CuAg4 (P4/nmm) by DFT (r2SCAN) => orbital-resolved DOS at EF for Cu 3d (eV⁻¹ per Cu atom) 0.082, orbital-resolved DOS at EF for Ag 4d (eV⁻¹ per Ag atom) 0.039